Calculated properties

Within r²SCAN, an added Ni atom in a-CaMgSi2O6 (charge 0, mean over cells' lowest sites) (remark: this method missed its lab check; a learned potential made the glass) is found to have a minimum interatomic distance to Ni of 1.83 Å.
30° Shockley partial dislocation with an Ni interstitial in Si [Fd-3m, no. 227] (Burgers vector 1/6⟨112⟩, line along ⟨110⟩, glide plane (111), core structure: glide set, with its core atoms paired along the line, one defect per 15.4 Å of line) was studied in r²SCAN, where its distance between Ni and its closest neighboring atom at the core, charge 0 equals 2.28 Å, its Löwdin atomic charge of Ni at the dislocation core (defect charge state 0) equals 0.50 e, its distance of the lowest-energy site from the dislocation core centre, charge state 0 equals 1.2 Å and its percentage excess in Voronoi volume, in the pristine core, at its preferred site in charge state 0 equals 3.7 %.
Ni replacing Ru at the 1/3⟨11-20⟩(0001) edge dislocation in Ru [P63/mmc, no. 194] (Burgers vector 1/3⟨11-20⟩, line along ⟨1-100⟩, glide plane (0001), one defect per 9.3 Å of line) was studied in PBEsol, where its d_NN(Ni) in the bulk equals 2.62 Å and its Lowdin charge of Ni, bulk equals 0.43 e.
Within PBEsol, Ni on Rh's site at the 1/2⟨110⟩ edge dislocation in Rh [Fm-3m] (Burgers vector 1/2⟨110⟩, line along ⟨112⟩, glide plane (111), one defect per 9.3 Å of line) is found to have a nearest-neighbor distance of Ni at the dislocation core of 2.49 Å, a net charge of Ni at the dislocation core from Löwdin population analysis of 0.41 e, a distance r from the core center, most stable site of 4.1 Å and an excess Voronoi volume of the lowest-energy site, evaluated in the undecorated dislocation core of -2.3 %.
Substitutional Ni (Mo site) at the 1/2⟨111⟩ dislocation of edge character in Mo [Im-3m, no. 229] (Burgers vector 1/2⟨111⟩, line along ⟨112⟩, glide plane (110), one defect per 7.7 Å of line) was studied in PBEsol, where its nearest-neighbor distance of Ni at the dislocation core equals 2.42 Å, its net charge of Ni at the dislocation core from Löwdin population analysis equals 0.43 e, its distance r from the core center, most stable site equals 0.8 Å and its excess Voronoi volume of the lowest-energy site, evaluated in the undecorated dislocation core equals -3.3 %.